Calculated properties

SrCaSb (I4/mmm); HSE06; calculated band gap: 0.00 eV
ZnIn6GeN8 (P-42m), on the lattice of Sc6ZnGeN8; HSE06; calculated band gap: 0.91 eV
HgCs2I (Cmcm); LDA; calculated band gap: 0.00 eV
MgHg4Se2Te3 (R3m); LAK; calculated band gap: 0.00 eV
Sn2Ir2Ba (I4/mmm); vdW-DF-cx; calculated band gap: 0.00 eV
MgTl2ZnF6 (Fm-3m); WC; calculated band gap: 3.93 eV
GaYH6 (R-3m); rSCAN; calculated band gap: 0.00 eV
Ba2SrCaO4 (P2/m), +3.6% shear strain between [100] and [010]; r2SCAN; calculated band gap: 2.75 eV
RhRbO2 (R-3m); PBEsol+DMFT; calculated band gap: 1.93 eV
ordered Rb0.8Cs0.2H (R-3m); r²SCAN50; calculated band gap: 6.08 eV
LuYGe2O7 (C2); HSE06 (remark: doubtful: the cells may differ in a second way, such as a distortion that only some of them made, so their differences needn't come from the stated change); calculated band gap: 5.76 eV
HfNb2Se5Te (Cm); r²SCAN+rVV10; calculated band gap: 0.00 eV